Calculated properties

film of hafnium on boron arsenide (001)
functional: r²SCAN
γ_int: -0.39 J m-2

film of Sr₅Si₃ on silicon(001), with Sb segregation
functional: r²SCAN
γ_int: -0.13 J m-2

film of hafnium disilicide on aluminum phosphide (110)
functional: r²SCAN
γ_int: 0.84 J m-2

film of Gd₅Si₃ on germanium(111)
functional: r²SCAN
γ_int: -0.65 J m-2

film of scandium dihydride on zinc selenide (001)
functional: r²SCAN
γ_int: -0.52 J m-2

film of ScNiGa₂ on germanium(110)
functional: r²SCAN
γ_int: 0.62 J m-2

Cr3Ga on AlGaAs2(110)
functional: r²SCAN
γ_int: 1.63 J m-2

Zr2Si on Ge(110)
functional: r²SCAN
γ_int: 0.32 J m-2

film of Ti₂Ga on InAlAs₂(001)
functional: r²SCAN
γ_int: 0.21 J m-2

film of nickel monosilicide on silicon(111), with Mg segregation
functional: r²SCAN
γ_int: 1.06 J m-2

MgIn on 4H-SiC(0001)
functional: r²SCAN
γ_int: 1.47 J m-2

CoAl on AlGaN2(10-10)
functional: r²SCAN
γ_int: 2.20 J m-2

film of chromium on In₂AsP(110)
functional: r²SCAN
γ_int: 1.25 J m-2

film of LaPb₃ on germanium(001)
functional: r²SCAN
γ_int: 0.27 J m-2

film of dysprosium on cadmium selenide (0001)
functional: r²SCAN
γ_int: -2.65 J m-2

film of pentatitanium trisilicide on gallium antimonide (001)
functional: r²SCAN
γ_int: 1.02 J m-2

film of PdCoO₂ on aluminum phosphide (110)
functional: r²SCAN
γ_int: -2.77 J m-2

film of erbium monosilicide on silicon(001), with Ba segregation
functional: r²SCAN
γ_int: 0.76 J m-2

film of Ti₃Pd₅ on diamond(110)
functional: r²SCAN
γ_int: 3.35 J m-2

film of vanadium disilicide on diamond(001)
functional: r²SCAN
γ_int: 4.47 J m-2

film of Pd₂B on gallium phosphide (001)
functional: r²SCAN
γ_int: 0.63 J m-2

Eu on InP(001)
functional: r²SCAN
γ_int: -3.28 J m-2

film of molybdenum disilicide on silicon(001), with Pt segregation
functional: r²SCAN
γ_int: 1.38 J m-2

Be on InAlP2(110)
functional: r²SCAN
γ_int: 1.57 J m-2

film of WIr on AlGaN₂(0001)
functional: r²SCAN
γ_int: 2.46 J m-2

film of vanadium tetraphosphide on silicon(111)
functional: r²SCAN
γ_int: 1.12 J m-2

Er2Pt on GaSb(110)
functional: r²SCAN
γ_int: -0.29 J m-2

MgAu on Si(111)
functional: r²SCAN
γ_int: 0.70 J m-2

film of TaIr₃ on InAlAs₂(110)
functional: r²SCAN
γ_int: 1.08 J m-2

film of MgRh on SiGe(110)
functional: r²SCAN
γ_int: -0.64 J m-2

film of Ru₂Si on silicon(110), with Sb segregation
functional: r²SCAN
γ_int: -0.16 J m-2

film of dicopper antimonide on β-Ga₂O₃(100)
functional: r²SCAN
γ_int: 1.25 J m-2